Calculated properties

At the GLLB-SC level, SnGeSSe [Pm] (+0.75% shear strain between [100] and [001]) shows a m_e* of 0.31 m0.

At the DFT (LDA) level, ordered BeS0.5Te0.5 [I-42d] (remark: doubtful) shows a m_e* of 0.34 m0.

According to r²SCAN+D3(BJ), Cl [Pbca] (at 6 GPa) has a m_e* of 0.89 m0.

According to DFT (r2SCAN), RhMnZrGe [F-43m] has a m_e* of 1.69 m0.